Simulation summary

Within HSE06 hybrid DFT, tetragonal HfO2:La,W (P42/nmc, 12.5% La and 6.25% W relative to all cations) (zero pressure, one Hf26La4W2O64 SQS) (remark: not checked against measurements; the tetragonal cell is distorted, and is tetragonal only on average) is found to have a calculated energy gap (counting any defect levels) of 4.62 eV.